When a slab cut parallel to the (101̄0) plane of Nb₄V₂C₃ (about 9 Å thick ({11-20} on the underlying hexagonal axes), with Hf for the outermost Nb) is calculated with hybrid DFT (HSE06), the vacuum work function is 3.1 eV.